Simulation summary

formula	symmetry	system	functional	theoretical largest gap near E_F [eV]	theoretical E_LUMO − E_HOMO [eV]
W3MoS6Se2	P-6m2	neutral Se vacancy, 36-atom cell	evGW0@r²SCAN	0.869	0.869